Computed values

| compound | symmetry | functional | ΔHf [eV/atom] |
|---|---|---|---|
| tetragonal As2 Co1 La1 Ni1 | I-4m2 | MACE-MPA-0 (machine-learned potential) | -0.78 |